Meep, on r²SCAN+rVV10 with the gap of HSE06 run on TlLaHg6Ti8O24 [Pm-3] finished: efficiency of a flat lens's zone at 633 nm = 78 %
an index that was given by hand run on Cd3Ga2Si2As4S4 [P-4], gap: HSE06, wavelength: 633, pitch: 285, height: 316 (remark: with an index that was given by hand) finished: efficiency of a flat lens's zone at 633 nm = 78 %, film's refractive index n at 633 nm = 2.94, film's extinction coefficient k at 633 nm = 0.00
Meep, on r²SCAN with the gap of HSE06 run on tetragonal lead titanate [P4mm] finished: efficiency of a flat lens's zone at 633 nm = 54 %
Meep, on r²SCAN with the gap of HSE06 run on alpha-LiMgP finished: efficiency of a flat lens's zone at 633 nm = 69 %